DFT results

compound  symmetry  method  remark  result
C₄Nb₃Ta₂  C2/m, monoclinic  DFT (r2SCAN)  metallic, and in good metals electrons carry most of the heat  bulk over shear modulus 1.55; longitudinal sound speed 6.86 km/s; transverse sound speed 4.04 km/s; mean sound speed 4.47 km/s; Debye temperature 578 K; minimum lattice thermal conductivity 1.6 W/(m K)
La₄Mn₃O₁₂Ti  P-1, triclinic  r2SCAN+U  -  net magnetic moment 0.65 μB/atom
BaIrAuGa2  P4/mmm  DFT (r2SCAN)  -  colour CIELAB (L*) 70; colour CIELAB (a*) 2; colour CIELAB (b*) -3; colour CIELAB (C*) 3
SeZr  Pnma, orthorhombic  DFT (r2SCAN)  -  volume 20.5 Å³/atom
BaO₅RuSr₂  Immm, orthorhombic  DFT (r2SCAN)  -  mean field temperature 403 K; Curie Weiss temperature 361 K; magnon bandwidth 239 meV
Ca₂Ga₄PtZn₃  P-4m2, tetragonal  DFT (r2SCAN)  -  resistivity times mean free path along worst axis 18.8 ×10⁻¹⁶ Ω m²
GaIn₂Y  P4/mmm, tetragonal  DFT (r2SCAN)  -  plasma frequency 6.33 eV; rms Fermi velocity 9.04 ×10⁵ m/s; resistivity times mean free path 11.9 ×10⁻¹⁶ Ω m²; lowest plasma frequency 5.65 eV; highest plasma frequency 6.64 eV; resistivity times mean free path along best axis 11.0 ×10⁻¹⁶ Ω m²
CuRh₂Sr₄Zn  P-6m2, hexagonal  r2SCAN+rVV10  -  mean Bader charge (Sr) 0.95 e; mean Bader charge (Rh) -1.45 e; mean Bader charge (Cu) -0.56 e; mean Bader charge (Zn) -0.34 e
CaIn₂Pd₅  Immm, orthorhombic  DFT (r2SCAN)  -  permittivity at 633 nm (ε1) -6.9; permittivity at 633 nm (ε2) 20
NbPd₂Sn₂Y  Pmn2₁, orthorhombic  DFT (r2SCAN)  -  mean electron effective mass 0.78 m_e
delta-AuSn  P63/mmc  DFT (r2SCAN)  -  reflectance (450 nm) 73 %; reflectance (550 nm) 80 %; reflectance (633 nm) 81 %; reflectance (650 nm) 81 %
Ni9CuGa2  P4/mmm  DFT (r2SCAN)  -  electrons per atom (filled shells, Ga 4p) 2.6; band centre from the Fermi level (filled shells, Ga 4p) -4.38 eV